With r2SCAN meta-GGA, we obtain for an extra Li atom in low-density amorphous SiO2 (charge +1, mean over cells' lowest sites) (remark: the glass is a bond-switching model) a Bader charge of Li of 0.92 e and a net spin moment of 0 μB.